| Compound | Space group | System | Functional | Remark | Result |
|---|---|---|---|---|---|
| NbCo8 | I4/mmm | on the lattice of MnCo8 | DFT-r2SCAN | - | mean NN distance 2.401 angstrom; mean bond length between the Nb site and its 12 nearest neighbours 2.572 angstrom |
| VRh2 | I4/mmm | on the lattice of CrRh2 | DFT-r2SCAN | - | mean NN distance 2.568 angstrom; mean bond length between the V site and its 12 nearest neighbours 2.601 angstrom |
| Ba6Bi3N2 | I4/mmm | +2% uniaxial strain along [110], other dimensions held | DFT-r2SCAN | - | mean NN distance 2.922 angstrom; d_min(Bi–first shell) 3.664 angstrom; maximum first-shell Bi–neighbour separation r_max 4.344 angstrom |
| SbS | P63mc | - | rVV10 | doubtful | mean NN distance 2.785 angstrom; shortest Sb–X distance (X any atom) 2.785 angstrom |
| Ag2MoBr6 | R-3 | +1% uniaxial strain along [11-20], other dimensions held | r2SCAN+rVV10 | - | mean NN distance 2.625 angstrom; d_min(Ag–first shell) 2.814 angstrom; maximum first-shell Ag–neighbour separation r_max 2.871 angstrom |
| Ti2MnFeCu2Al2 | P-4m2 | on the lattice of Ti2MnFePt2Al2 | DFT-PBEsol | - | mean NN distance 2.593 angstrom; mean bond length between the Cu site and its 8 nearest neighbours 2.594 angstrom |
| LuScO3 | R3m | on the lattice of GaScO3 | DFT-r2SCAN | - | mean NN distance 2.008 angstrom; mean bond length between the Lu site and its 6 nearest neighbours 2.176 angstrom |
| RhCuO3 | C2/m | on the lattice of CoCuO3 | DFT-r2SCAN | - | mean NN distance 1.858 angstrom; mean bond length between the Rh site and its 6 nearest neighbours 1.929 angstrom |
| Fe4CoIn2 | R-3m | +1.5% uniaxial strain along [0001], other dimensions held | DFT-PBEsol | - | mean NN distance 2.463 angstrom; d_min(Co–first shell) 2.535 angstrom; maximum first-shell Co–neighbour separation r_max 2.620 angstrom |
| MgAu5Ag2 | I4/mmm | +1.5% biaxial strain in the (100) plane, other dimensions held | DFT-r2SCAN | - | mean NN distance 2.903 angstrom; d_min(Ag–first shell) 2.903 angstrom; maximum first-shell Ag–neighbour separation r_max 3.008 angstrom |
| ordered Hf0.5Ti0.5O2 | P-4m2 | on the lattice of HfSnO4 | DFT-r2SCAN | - | mean NN distance 1.993 angstrom; mean bond length between the Ti site and its 4 nearest neighbours 1.972 angstrom |
| Nb8AlCr3Mo4 | Pm-3m | on the lattice of Nb8Ta3AlMo4 | DFT-r2SCAN | - | mean NN distance 2.791 angstrom; mean bond length between the Cr site and its 8 nearest neighbours 2.801 angstrom |
| Mo2CoPtAl8 | R3 | -4.5% biaxial strain in the (10-10) plane, other dimensions held | DFT-r2SCAN | - | mean NN distance 2.506 angstrom; d_min(Al–first shell) 2.425 angstrom; maximum first-shell Al–neighbour separation r_max 2.914 angstrom |
| Ir6GaAl5 | Cmmm | on the lattice of Co6GaAl5 | DFT-r2SCAN | - | mean NN distance 2.442 angstrom; mean bond length between the Ir site and its 8 nearest neighbours 2.448 angstrom |
| Sc5SiTe4 | I4/m | +4.5% biaxial strain in the (001) plane, other dimensions held | DFT-r2SCAN | - | mean NN distance 2.769 angstrom; d_min(Sc–first shell) 2.623 angstrom; maximum first-shell Sc–neighbour separation r_max 3.483 angstrom |
| BaCu2P2 | P4/nmm | +3% biaxial strain in the (001) plane, other dimensions held | DFT-r2SCAN | - | mean NN distance 2.644 angstrom; d_min(Cu–first shell) 2.435 angstrom; maximum first-shell Cu–neighbour separation r_max 2.718 angstrom |
| Sr2AuO2I | R-3m | on the lattice of Ba2AuO2I | DFT-r2SCAN | - | mean NN distance 2.486 angstrom; mean bond length between the Sr site and its 3 nearest neighbours 2.579 angstrom |
| alpha-NbO2 | I41/a | +2.4% shear strain between [001] and [110] | DFT-HSE06 | - | mean NN distance 1.947 angstrom; d_min(Nb–first shell) 1.912 angstrom; maximum first-shell Nb–neighbour separation r_max 2.180 angstrom |
| Y6PdIn2 | P-62m | +1.2% shear strain between [1-100] and [11-20] | DFT-r2SCAN | - | mean NN distance 3.112 angstrom; d_min(Pd–first shell) 2.884 angstrom; maximum first-shell Pd–neighbour separation r_max 2.896 angstrom |
| Pr2Hf2O5S2 | I4/mmm | on the lattice of Pr2Ti2O5S2 | DFT-PBEsol | - | mean NN distance 2.177 angstrom; mean bond length between the Hf site and its 5 nearest neighbours 1.970 angstrom |
| Hf2TaS4Se2 | Cm | on the lattice of Hf2VS4Se2 | rev-vdW-DF2 | - | mean NN distance 2.524 angstrom; mean bond length between the Ta site and its 6 nearest neighbours 2.504 angstrom |
| Zn3SeTe2 | C222 | +1.5% biaxial strain in the (001) plane, other dimensions held | DFT-HSE06 | - | mean NN distance 2.635 angstrom; d_min(Zn–first shell) 2.579 angstrom; maximum first-shell Zn–neighbour separation r_max 2.712 angstrom |
| NbNi8 | I4/mmm | +1.5% biaxial strain in the (100) plane, other dimensions held | DFT-PBEsol | - | mean NN distance 2.470 angstrom; d_min(Nb–first shell) 2.517 angstrom; maximum first-shell Nb–neighbour separation r_max 2.553 angstrom |
| CdIn4P4S | R3m | +2% biaxial strain in the (0001) plane, other dimensions held | DFT-HSE06 | - | mean NN distance 2.563 angstrom; d_min(In–first shell) 2.518 angstrom; maximum first-shell In–neighbour separation r_max 2.596 angstrom |
| SrY4S5 | R-3m | on the lattice of SrY4Se5 | DFT-r2SCAN | - | mean NN distance 2.893 angstrom; mean bond length between the S site and its 6 nearest neighbours 2.928 angstrom |
| ordered Cd0.5Mg0.375Zn0.125S0.25Te0.75 | Cm | +3% shear strain between [010] and [100] | DFT-r2SCAN | - | mean NN distance 2.670 angstrom; d_min(Mg–first shell) 2.606 angstrom; maximum first-shell Mg–neighbour separation r_max 2.825 angstrom |
| Ruddlesden–Popper Li2SrNb2O7 | I4/mmm | +1% biaxial strain in the (001) plane, other dimensions held | DFT-HSE06 | - | mean NN distance 2.033 angstrom; d_min(Li–first shell) 2.078 angstrom; maximum first-shell Li–neighbour separation r_max 2.078 angstrom |
| Sc2InN | R-3m | +2% uniaxial strain along [0001], other dimensions held | DFT-r2SCAN | - | mean NN distance 2.482 angstrom; d_min(In–first shell) 3.185 angstrom; maximum first-shell In–neighbour separation r_max 3.274 angstrom |
| La3LuRu4Sn2 | Amm2 | on the lattice of La3LuNi4Sn2 | DFT-PBEsol | - | mean NN distance 2.705 angstrom; mean first-shell distance at the Ru site 2.838 angstrom |
| chalcopyrite CdGeAs2 | I-42d | +1.5% biaxial strain in the (110) plane, other dimensions held | DFT-PBEsol | - | mean NN distance 2.513 angstrom; d_min(As–first shell) 2.471 angstrom; maximum first-shell As–neighbour separation r_max 2.652 angstrom |
| Hf2VS2Se4 | P-3m1 | +1.6% uniaxial strain along [0001], other dimensions held | r2SCAN+D3(BJ) | - | mean NN distance 2.560 angstrom; d_min(S–first shell) 2.526 angstrom; maximum first-shell S–neighbour separation r_max 2.526 angstrom |
| Zr2WReS8 | Pmm2 | +1.5% shear strain between [100] and [001] | r2SCAN+rVV10 | - | mean NN distance 2.433 angstrom; d_min(Re–first shell) 2.405 angstrom; maximum first-shell Re–neighbour separation r_max 2.412 angstrom |